DFT results

When Al₃PtCu (P2/m) (m/n superlattice, m = 1, n = 1) is calculated with DFT (r2SCAN), the average nearest-neighbor distance around Cu (CN = 11) is 2.647 Å and the average nearest-neighbor distance around Pt (CN = 11) is 2.663 Å.